formula & space group & system & functional & result \\
\hline
trigonal sodium hexachloromolybdate(III) (Na$_{3}$MoCl$_{6}$) & P$\bar{3}$1c & niobium incorporated on the molybdenum sublattice, site fraction 1/4 & LDA & net spin moment of the cell 11 μB; largest spin moment on one atom 2.497 μB \\
cubic cesium strontium trifluoride (CsSrF$_{3}$) & Pm$\bar{3}$m & sulfur incorporated on the fluorine sublattice, site fraction 1/21 & r2SCAN & net spin moment of the cell 1 μB \\